GGA-PBEsol predicts that WPt3Cu2 (P4/mmm) has a spectral reflectance at 589 nm of 59.78 %, a 589 nm refractive index of 3.249, an optical extinction coefficient at a wavelength of 589 nm of 3.776, a 193 nm refractive index of 1.506 and an optical extinction coefficient at a wavelength of 193 nm of 2.002. HSE predicts that a (001)-oriented Hf2Sb surface (I4/mmm) (9.4 Å film) has a density of states within about 0.2 eV of the Fermi energy of 1.132 states/eV per atom. GGA-PBEsol gives carbon incorporated on the boron sublattice (C_B) in YIr4B4 (P42/n) (1 in 16) a density of states within about 0.4 eV of the Fermi energy of 0.304 states/eV per atom. r²SCAN predicts that Cs2OsO2Cl4 (I4/mmm) has an atomic volume of 29 Å³/atom. GGA-PBEsol gives Bi3GaO6 (P21/c) a θD from the mean sound velocity of 316.0 K. HISS predicts that a 2D slab of ordered BiSbS1.5Te1.5 (P2/m) (2 layers) has an IP of 5.4 eV. LDA gives bismuth incorporated on the tin sublattice (Bi_Sn) in Pd3Sn2S2 (I213) (1 in 8) (remark: doubtful: it includes the strain energy of another functional's geometry) a substitution energy of 0.2 eV. GGA-PBEsol gives ordered Hf0.2Zr0.7Ti0.1Zn (I4mm) an atomic volume of 17 Å³/atom. HSE predicts that a (010) film of Li2TlCl3 (about 8 Å thick (on the ordered crystal's own axes), with Cs for the outermost Tl) has a calculated energy band gap of 5.2 eV. GGA-PBEsol gives a (010)-oriented Mg2GaGe surface (P21/m) (6.0 Å film) a WF of 4.1 eV. HSE gives tin incorporated on the gallium sublattice (Sn_Ga) (site 3 of 3) in Ca2Cu3ZnGa4 (P-4m2) (1 in 16) (remark: doubtful: the cells may differ in a second way, such as a distortion that only some of them made, so their differences needn't come from the stated change) a substitution energy of -0.2 eV. r²SCAN predicts that neutral copper at an interstitial site (Cu_i) in PtNi3O6 (R3) (40-atom cell) (remark: doubtful) has a calculated largest gap near EF of 0.393 eV and a calculated gap between the highest occupied and lowest unoccupied levels of 0.000 eV. r²SCAN+SOC predicts that a (010)-oriented MgIrP surface (P21/c) (10.3 Å film) has a WF of 4.4 eV. PET-OMat-S (machine-learned potential) gives the neutral tin vacancy (V_Sn) in ordered Sn0.25Si0.75 (Pmmn) (32-atom cell, Sn-rich) an energy of formation of 3.0 eV. Experiment gives SbAsS3 (amorphous) an optical gap of 1.93 eV (film, 298 K, indirect allowed Tauc fit, as-prepared, optical transmission). HSE06+D3(BJ) gives SbAsS3 (Pnma) a calculated largest gap near EF of 1.911 eV and a calculated gap between the highest occupied and lowest unoccupied levels of 1.911 eV. GGA-PBEsol predicts that a (11-20)-oriented Ti2CoAl surface (R3m) (4.3 Å film) has a specific surface energy of 1.9 J/m^2. HISS gives NaCdSbS3 (C2/c) a calculated energy band gap of 3.0 eV. SG4 gives NbWS4 (P1) a density of states within about 0.4 eV of the Fermi energy of 0.458 states/eV per atom. HSE gives a (010)-oriented Ca2VO4 surface (Pbam) (4.6 Å film) a magnetization M of 0.1 Bohr magnetons per atom. r²SCAN gives a neutral aluminum-on-copper antisite (Al_Cu) (next to 3 Al, 1 Co, 3 Cu and 4 Hf) in Hf2CoCu3Al2 (P3m1) (32-atom cell, from the pure elements) an energy of formation of -0.1 eV. r²SCAN+SOC predicts that a (100)-oriented AgBiSTe surface (P4/nmm) (11.7 Å film) has a density of states within about 0.2 eV of the Fermi energy of 0.078 states/eV per atom. HSE12 gives a (101)-oriented RbCaCl3 surface (P4/mbm) (8.7 Å film) an IP of 8.3 eV. r²SCAN+rVV10 gives Pb substituting for Ni in B2 NiMn (Pm-3m) (1 in 16) a density of states within about 0.4 eV of the Fermi energy of 0.503 states/eV per atom, a spin polarization ratio near the Fermi energy of -37.29 % and a largest atomic spin magnetic moment of 3.901 μB. AM05 predicts that Sr substituting for Ba in BaAu4Bi (F-43m) (25% Sr) has a density of states within about 0.4 eV of the Fermi energy of 0.318 states/eV per atom.